Simulation summary

| formula | space group | method | remark | E$_f$ [eV/atom] |
|---|---|---|---|---|
| SrCu$_2$GeS$_3$Se | P1 | PBEsol | - | -0.8 |
| Mg2ZnSSeTe | C2 | optB88-vdW | doubtful: it includes the strain energy of another functional's geometry | -1.1 |
| Ti2BP | P63/mmc | HSE06 | - | -1.0 |
| BaSrHgSb2 | Cmc21 | r2SCAN+D4 | - | -1.0 |
| CaWSe$_4$ | I4$_1$/a | optB88-vdW | - | -0.8 |
| MgHg$_2$STe$_2$ | P3m1 | PET-OMat-S (machine-learned potential) | - | -0.5 |
| Ag$_4$C$_2$S$_3$O$_3$ | Pm | BEEF-vdW | doubtful: it relaxed to a cell whose proportions differ from the given one's by over 8% | -0.4 |
| WMo8 | I4/mmm | PET-MAD-S 1.6 (machine-learned potential) | - | 0.0 |
| MoNbO$_4$ | P$\bar{4}$2$_1$m | LDA | doubtful: it includes the strain energy of another functional's geometry | -2.6 |
| TiIr2Al | Fm-3m | PET-OMAD-S (machine-learned potential) | - | -0.9 |
| Na$_3$LiCl$_2$I$_2$ | C2 | r2SCAN+D3(BJ) | doubtful: it includes the strain energy of another functional's geometry | -1.8 |
| Rb$_4$H$_4$TeS$_3$ | Cm | r2SCAN | - | -0.7 |